When the band of the antisymmetric Si-H stretch of SiH2 bonded to two Si (one mode per cell) at the reacting site after the step Si2H6(g) → Si2H5* + H* (at an adatom and the nearest rest atom (bare Si and bare Si)) on clean Si(111)-2×2 with adatoms (1.5 nm² supercell) is calculated with PBEsol (remark: the product may have lower forms), the vibrational frequency in the harmonic approximation is 2117 cm-1.